| Formula | Space group | Case | experimental value | Theory | Remark | Result |
|---|---|---|---|---|---|---|
| SrTlO2Br | P21/m | (001) surface, 16.4 Å film | - | WC | doubtful: it includes the strain energy of another functional's geometry | surface energy σ 0.55 J/m² |
| AgAlSeSO8 | No. 8 | - | - | HLE17 | doubtful | directionally averaged hole effective mass (harmonic mean) 4.046 mₑ |
| Ti-Nb-Ru compound Ti2Nb3Ru5 | No. 12 | (100) facet, 19.4 Å thick | - | HSEsol | - | theoretical energy band gap 0.00 eV |
| β-Ga2Se3 | No. 9 | scandium at the gallium position (site 2 of 2), 1 of 20 replaced | undoped Ga2Se3 (β, Cc): band gap = 1.98 eV (300 K, indirect, optical absorption) | HSE06 | - | theoretical largest energy gap near the Fermi level 2.178 eV; theoretical E_LUMO − E_HOMO 2.178 eV |
| Pb5S3Te2 | R-3m | (010) surface, 6.5 Å film | - | HISS | - | theoretical direct band gap 0.297 eV |
| Zn4N2HF | F222 | - | - | LDA | doubtful: it includes the strain energy of another functional's geometry | mixing enthalpy with respect to I41/amd Zn2NF and I41/amd Zn2NH 10.82 meV/atom |
| La-Ag-In-Ga compound LaAgInGa | No. 216 | - | - | MACE-MPA-0 (machine-learned potential) | - | aggregate compressional wave velocity VP 3.126 km/s; polycrystalline shear wave velocity 1.330 km/s; Debye characteristic temperature from elastic data 156.5 K |
| lanthanum platinum palladium silicide (LaPt2PdSi2) | No. 164 | (11-20) facet, 10.5 Å thick | - | SG4 | doubtful: it includes the strain energy of another functional's geometry | surface energy σ 1.65 J/m² |
| BiNO4 | No. 39 | two-dimensional structure, 1-layer | - | HISS+SOC | - | theoretical energy band gap 4.29 eV |
| Sc-Pd-In compound ScPd5In2 | No. 139 | neutral scandium vacancy defect, 32-atom cell, μi = μi(pure element) | - | HSE06 | doubtful: it includes the strain energy of another functional's geometry | defect formation enthalpy ΔHf 4.98 eV |
| In5GaP5As | No. 25 | neutral indium vacancy defect (site 5 of 5), 24 atoms/cell | - | BLYP | - | theoretical largest energy gap near the Fermi level 0.319 eV; theoretical E_LUMO − E_HOMO 0.000 eV |
| ZrMo2SiC4 | No. 156 | (11-20) facet, 8.5 Å thick | - | r²SCAN+rVV10 | - | near-Fermi-level density of states (DOS, window half-width ≈ 0.2 eV) 0.420 states/eV per atom |